{"formula": "clean Al(111)", "case": "B atom (in BCl2; bonded to 2 Cl, and to 2 Al of the surface) of the adsorbed product of the step BCl3 → BCl2* + Cl*, coverage 0.91 per nm²", "xc": "PBEsol ΔSCF on r²SCAN+rVV10 geometries", "remark": "its lab check passed, but had no case like this; the product may have lower forms", "B 1s binding energy (referenced to the Fermi level, calibrated to one measured line) [eV]": 189.94}
{"formula": "Si(001)/SiO2/HfO2 stack", "case": "added B atom (bonded to 1 O at 1.36 Å and 2 Si at 2.05 Å; 1.0 Å into the Si from the Si/SiO2 interface at the channel's upper face) at a Si dangling bond (backed by two Si and one O) with B in place of the Si (charge 0; 1.0 Å into the Si from the Si/SiO2 interface at the channel's upper face) in a stack", "xc": "HSE06 ΔSCF", "remark": "atoms' shifts narrowly missed their lab check; one small model of the interface", "B 1s BE (vs. Si VBM, calibrated to one measured peak) [eV]": 189.60}